First-principles data

- MnAgIn2Te4 [I-42m], Re_Mn defect, site fraction 1/4: LDA density of states within about 0.4 eV of the Fermi level 0.363 states/eV per atom, spin polarisation near the Fermi level -22.28 %, net spin moment of the cell 14.03 μB, largest spin moment on one atom 4.059 μB
- Pd3Ni [I4/mmm]: mTASK density of states within about 0.4 eV of the Fermi level 1.040 states/eV per atom, spin polarisation near the Fermi level -63.48 %, largest spin moment on one atom 1.162 μB
- HfNi6Si6 [P6/mmm]: HSE06 density of states within about 0.4 eV of the Fermi level 0.328 states/eV per atom
- SrRu2IrGa4 [R-3m]: r2SCAN density of states within about 0.4 eV of the Fermi level 0.477 states/eV per atom
- SnSi4CGe4 [I-4m2]: HSE06 density of states within about 0.4 eV of the Fermi level 0.114 states/eV per atom
- Nb2VS6 [P-31m]: rVV10 density of states within about 0.4 eV of the Fermi level 0.562 states/eV per atom, spin polarisation near the Fermi level 15.44 %, shear modulus (Hill average) 29.71 GPa, Young's modulus (Hill average) 72.89 GPa, highest zone-centre vibration of the computed cell 373.1 cm⁻¹, largest spin moment on one atom 1.132 μB
- InAg8Te6 [P1], closely spaced dopants: r2SCAN density of states within about 0.4 eV of the Fermi level 0.296 states/eV per atom
- Sc9Hf6As2N10 [Cm], closely spaced dopants: HSE06 density of states within about 0.4 eV of the Fermi level 0.265 states/eV per atom